{"compound": "diamond cubic Si", "space_group": "Fd-3m", "system": "Sb on Si's site next to interstitial N, charge +1, spin 1/2, about Cs symmetry, nucleus: Si with 4 Si at 2.36 to 2.37 Å, 9.54 Å from the atom with the most spin", "method": "r²SCAN on HSE06 geometries", "remark": "sensitive to the k-mesh", "spin-up minus spin-down electron count in the atom's Voronoi cell [electrons]": 0.011}